Computed values

HSE12s run on orthorhombic TaRu5 in Cmmm finished: elastic-constant Debye temperature T_D = 473.8 K